{"formula": "Sr₂ScBiO₆ (strontium scandium bismuth oxide)", "sg": "No. 87", "xc": "DFT (PBEsol)", "remark": "doubtful", "hole effective mass (harmonic mean over directions) [m_0]": 2.358}
{"formula": "Mg₃Zn₃Se₅Te", "sg": "No. 156", "xc": "r2SCAN meta-GGA", "hole effective mass (harmonic mean over directions) [m_0]": 0.357}
{"formula": "Ga₂AlAs₃ (gallium aluminum arsenide)", "sg": "No. 36", "xc": "r2SCAN+D3(BJ)", "hole effective mass (harmonic mean over directions) [m_0]": 0.207}
{"formula": "SrLuAuS₃ (strontium lutetium gold sulfide)", "sg": "No. 63", "xc": "MS1", "hole effective mass (harmonic mean over directions) [m_0]": 0.697}
{"formula": "Cs₂RuO₂Cl₄", "sg": "No. 139", "xc": "DFT-LDA", "hole effective mass (harmonic mean over directions) [m_0]": 2.541}
{"formula": "LiGaSe2", "sg": "I-42d", "xc": "HISS", "hole effective mass (harmonic mean over directions) [m_0]": 0.465, "modulus of rigidity (Hill average) [GPa]": 21.04, "Hill-averaged Young's modulus [GPa]": 54.14, "second-order elastic constant C11 [GPa]": 60.99, "second-order elastic constant C12 [GPa]": 26.30, "second-order elastic constant C13 [GPa]": 36.70}
{"formula": "ordered Rb₀.₅Cs₀.₅ZnAs₀.₅P₀.₅", "sg": "No. 12", "xc": "HLE16", "hole effective mass (harmonic mean over directions) [m_0]": 0.244}
{"formula": "PbHg2S3", "sg": "Cc", "xc": "r2SCAN meta-GGA", "hole effective mass (harmonic mean over directions) [m_0]": 0.974}